Compound, Case, Theory, Remark, Result
"otherwise clean Si(001)-2×1, with its top three layers of Ge", "reaction Cl* + H* → HCl(g) (recombinative desorption) at the two atoms of one dimer (Ge-Cl and Ge-H), cell cross-section 2.36 nm² parallel to the surface", r2SCAN+rVV10, this method missed its lab check on barriers, "reaction barrier 1.90 eV; Ea,rev (from adsorbed products) 0.03 eV"
a-SiBCN containing 8 at.% H (Si28B24N54C8H10 cell), "reaction Si-N + NH3 → Si-NH2 + H-N of one molecule with one Si-N bond, at the bond with the lowest-energy activated complex found", rev-vdW-DF2 on r2SCAN+rVV10 geometries, "barely checked against measurements; the glass is a bond-switching model; this glass's gap and easiest reactions may be those of defects; probably about 0.2 eV too low, to judge by coupled cluster on molecules", barrier to reaction from the molecule's energetically most favourable state beside the bond 0.73 eV